| Compound | Case | Method | Remark | Result |
|---|---|---|---|---|
| the reaction Ti(NH2)Br2* → Ti(NH)Br2* + H* on N/Ti-terminated TiN(100) | - | optB88-vdW//rev-vdW-DF2 | this method puts whole depositions too far uphill | reaction energy with each species adsorbed separately 0.32 eV |
| clean Ir(111) slab | etch step HBr(g) → Br (on 3 Ir) + H (on 1 Ir) (HBr breaking its H-Br bond), surface unit cell of 1.02 nm² | rev-vdW-DF2//r2SCAN+rVV10 | not checked against measurements | reaction energy referenced to the separated reactants -1.57 eV |
| reaction Ru(C2H5)Cp(CO)2* → Ru(cyclo[CCHCHCHCH])(C2H5)(CO)2* + H* on Ru(0001) | - | r2SCAN+rVV10//rev-vdW-DF2 | this method puts whole depositions too far uphill; a ligand is bound by another atom than usual | reaction energy with each species adsorbed separately -1.75 eV |
| Mo(110) (clean surface) | reaction [C4H10N]* + MoCl5 → Cl* + [C4H10N]MoCl4* at a full inhibitor layer of butylamine (bound by BuNH2 → C4H10N* + ½ H2; 5.9 per nm²), less one molecule per cell,, 1.54 nm² surface unit cell | r2SCAN+rVV10 | not checked against measurements | ΔE_rxn (separated reactants → adsorbed products) -4.46 eV; reaction energy from the separated reactants to the separated products -0.80 eV |
| Zn(C₂H₅)–acac bond cleavage in Zn(C₂H₅)(acac)*, leaving Zn(C₂H₅)* and acac*, on Cu(111) | acac: acetylacetonate | r2SCAN+rVV10//rev-vdW-DF2 | this method puts whole depositions too far uphill | reaction energy with each species adsorbed separately 0.26 eV |
| the reaction Al(CH3)3Cl* → Al(CH3)2Cl* + CH3* on Al-terminated Al3Ti(110) | - | r2SCAN+rVV10//rev-vdW-DF2 | this method puts whole depositions too far uphill; an adsorbate has partly split | reaction energy with each species adsorbed separately -0.23 eV |
| elementary step cyclo[CH₂CH₂CH₂CH₂CH₂CH₂]* → cyclo[CH₂CH₂CH₂CH₂CH₂CH]* + H* over Si-terminated MoSi₂(112) (tetragonal phase) | - | optB88-vdW//rev-vdW-DF2 | not checked against measurements | reaction energy with each species adsorbed separately -0.74 eV |
| reaction Co(acac)2* + H* → Co(acac)* + Hacac* on Co/Si-terminated CoSi(100) | Hacac: acetylacetone (enol), acac: acetylacetonate | RPBE//rev-vdW-DF2 | this method puts whole depositions too far uphill | reaction energy with each species adsorbed separately -0.26 eV |
| reaction Mo((CH3)3CN)2(N(CH3)2)2* + H* → Mo((CH3)3CN)2(N(CH3)2)* + HN(CH3)2* on Si-terminated Mo3Si(110) | - | r2SCAN+rVV10//rev-vdW-DF2 | this method puts whole depositions too far uphill | reaction energy with each species adsorbed separately -1.08 eV |
| CH₃CH₂CH₂CH₃* → CH₃CH₂CH₂CH₂* + H* on Al/Sc-terminated Al₃Sc(111) | - | r2SCAN+rVV10//rev-vdW-DF2 | not checked against measurements | reaction energy with each species adsorbed separately -0.02 eV |
| amorphous Al2O3 | reaction Al-O + HBr → Al-Br + H-O of one molecule with one Al-O bond, at one 1.74 Å bond picked as typical, with the attacked Al bonded to 4 O, and the leaving O to 3 Al at angles of 114° and 116° to the bond | r2SCAN+rVV10 | this method missed its lab check on reaction energies; a learned potential made the glass; other bonds change too; the search is unsure in glasses with a metal; the attacked bond doesn't fully break | ΔrE relative to the infinitely separated molecule and glass, negative if exoergic 1.12 eV |
| amorphous SiO2 with 4.1 OH per nm² | reaction [C4H7O2]* + Ru(EtCp)2 → EtCp* + [C4H7O2]Ru(EtCp) (Ru(EtCp)2 = bis(ethylcyclopentadienyl)ruthenium) at a full inhibitor layer of butanoic acid (bound by nPrCOOH + OH* → C4H7O2* + H2O; 3.4 per nm²), 1.45 nm² cell | HSE06-D3(BJ)//r2SCAN+rVV10 | not checked against measurements; one patch of a glass that a learned potential made; the separated products may be too high; the slab has a lower form | reaction energy from the separated reactants to the separated products 3.22 eV |
| the reaction Rh(CH2CHCH2)(CO)* → Rh(CH2CHCH2)* + CO* on Rh(111) | - | RPBE//rev-vdW-DF2 | this method puts whole depositions too far uphill | reaction energy with each species adsorbed separately 0.06 eV |
| NH₂/NH-terminated amorphous Si₃N₄ (4.3 NH₂/nm², 4.3 NH/nm²) | reaction NH2* + ethanedithiol → C2H5S2* + NH3 (ethanedithiol = 1,2-ethanedithiol), 1.16 nm² surface unit cell | r2SCAN+rVV10 | not checked against measurements; its edge-sharing tetrahedra may be unusually reactive; one patch of a glass that a learned potential made; the gaseous product is hardly bound there; the slab has a lower form | ΔE_rxn (separated reactants → adsorbed products) 0.06 eV |
| bare W(110) | reaction ZrCl4 → ZrCl3* + Cl* at a full inhibitor layer of aniline (bound by aniline → C6H6N* + ½ H2; 2.0 per nm²), 1.48 nm² cell | optB88-vdW//r2SCAN+rVV10 | not checked against measurements; other bonds change too; the reference layer relaxed to a lower form | ΔE_rxn (separated reactants → adsorbed products) -2.08 eV |
| surface step RuH₂(PF₃)(ads) → RuH(PF₃)(ads) + H(ads) on CsCl-structured RuSi(110) with mixed Ru/Si termination | - | r2SCAN+rVV10//rev-vdW-DF2 | this method puts whole depositions too far uphill | reaction energy with each species adsorbed separately 0.23 eV |